First-principles data

hexagonal ZnNiPr (P-62m, no. 189) by DFT (r2SCAN) => Zn-site Vzz 2.09 ×10²¹ V/m², quadrupole asymmetry parameter for zinc 0.58, absolute value of the nuclear quadrupole coupling constant of zinc 6.16 MHz, highest NQR transition frequency for Zn 1.75 MHz
cubic lanthanum gallium garnet (Ia-3d, no. 230) by DFT (r2SCAN) => La-site Vzz -10.9 ×10²¹ V/m², quadrupole asymmetry parameter for lanthanum 0.03, absolute value of the nuclear quadrupole coupling constant of lanthanum 54.3 MHz, highest NQR transition frequency for La 11.6 MHz, O-site Vzz 7.44 ×10²¹ V/m², quadrupole asymmetry parameter for oxygen 0.57